DFT results

rhombohedral Au₃Sr (R3̄m, #166), (112̄0) face, 7.0 Å film by vdW-DF3-opt1 (remark: doubtful: it includes the strain energy of another functional's geometry) → γ_surf 0.9 J/m²
Pt3Ni5GeSi3 (Pm), neutral Pt vacancy (10-fold site), 24-atom cell by r2SCAN → max. displacement of host atoms 0.234 Å
ScCu2Si (Cmcm), (001) surface, 6.3 Å film by WC → mean density of states in a window of roughly ±0.2 eV centred on E_F 0.606 states/eV per atom
L12 SnNi₃ (Pm3̄m, #221) by HSEsol → mean density of states in a window of roughly ±0.4 eV centred on E_F 0.494 states/eV per atom
SrAl (R-3m), (11-20) surface, 4.5 Å film by r2SCAN+rVV10 → mean density of states in a window of roughly ±0.2 eV centred on E_F 1.029 states/eV per atom
tetragonal Cu₄AgCa₂As₃ (P4̄m2, #115) by HSE06 → mean density of states in a window of roughly ±0.4 eV centred on E_F 0.212 states/eV per atom
Pt₃TeS₄Se, ultrathin sheet by TASK (remark: doubtful) → IP 5.5 eV
trigonal SbS (P3̄m1, #164), neutral sulfur-on-antimony antisite defect (site 3 of 3), 36-atom cell, S-rich by rev-vdW-DF2 → energy of formation -0.9 eV
rhombohedral SnLiBr₃ (R3c, #161), (112̄0) face, 3.6 Å film by r2SCAN (remark: doubtful: it includes the strain energy of another functional's geometry) → γ_surf 0.1 J/m²
Mg4In3Ga2 (C2/m) by r2SCAN → mean density of states in a window of roughly ±0.4 eV centred on E_F 0.354 states/eV per atom
Mg2Au2Ag (P4/mbm), (101) surface, 11.9 Å film by HSE06 (remark: doubtful: it includes the strain energy of another functional's geometry) → γ_surf 0.9 J/m²
triclinic Y₅TeSe₅ (P1̄, #2), neutral krypton interstitial defect, 33-atom cell, from the pure elements by r2SCAN → energy of formation 2.4 eV
cubic La₆CSb₂ (Fm3̄m, #225), (111) face, 5.8 Å film by MACE-MPA-0 (machine-learned potential) → γ_surf 0.4 J/m²
tetragonal ordered BaSe₀.₅Te₀.₅ (P4/mmm, #123), (110) face, 13.5 Å film by r2SCAN → γ_surf 0.3 J/m²
tetragonal CuAu₃ (I4/mmm, #139), (100) face, 7.9 Å film by HSE06 → calculated E_gap 0.0 eV [expt.: bulk CuAu3 (ordered L1_2, Pm-3m): band gap 0 eV (metallic, no gap)]
tetragonal AlGaCu (P4/nmm, #129) by PET-OMat-S (machine-learned potential) → formation energy from the elements -0.1 eV atom⁻¹
TiSi3TaC5 (P3m1), neutral C vacancy (site 1 of 5), 40-atom cell, from the pure elements by LDA (remark: doubtful: it includes the strain energy of another functional's geometry) → energy of formation 1.0 eV
tetragonal ScMg₅Ca₄ (P4/mmm, #123), (110) face, 5.4 Å film by LDA → work function φ 2.1 eV
rhombohedral Al₅CuNi₂ (R3m, #160), (112̄0) face, 5.6 Å film by r2SCAN (remark: doubtful) → mean density of states in a window of roughly ±0.2 eV centred on E_F 0.487 states/eV per atom
W2MoVSe8 (Pmm2), neutral Se vacancy (site 4 of 4), 24-atom cell by rVV10 → mean density of states in a window of roughly ±0.4 eV centred on E_F 0.305 states/eV per atom, spin polarisation near the Fermi level 9.75 %, total magnetic moment per cell 1.645 μ_B, max. atomic spin moment m_s 0.660 μ_B
tetragonal NbFr₂SeBr₅ (I4mm, #107) by HSE06 → calculated E_gap 2.4 eV
tetragonal Os₂YbSi₂ (I4/mmm, #139), gallium on the silicon site, 1 in 10 by MS-B86bl (remark: doubtful: it includes the strain energy of another functional's geometry) → ΔE_sub 1.1 eV
tetragonal Al₄Ti₂Sc (I4/mmm, #139), neutral titanium-on-scandium antisite defect, 28-atom cell, from the pure elements by LDA (remark: doubtful: it includes the strain energy of another functional's geometry) → energy of formation 0.9 eV
tetragonal Al₃ZnBa (I4̄m2, #119), (100) face, 11.2 Å film by HSE06 (remark: doubtful: it includes the strain energy of another functional's geometry) → γ_surf 0.9 J/m²